According to revTPSS, BiSc2AlO6 [R3] (on the lattice of BiFe2AlO6) has a me* of 0.83 m₀.